DFT results

* wurtzite-stannite ZnCu2SiSe4, substitutional lithium impurity at the zinc site (Li_Zn), at the chemical potential limit most favorable to the defect: r²SCAN with HSE06 band edges formation energy with Fermi level at valence band top (charge 0) 0.59 eV, formation energy with Fermi level at valence band top (charge -1) 0.66 eV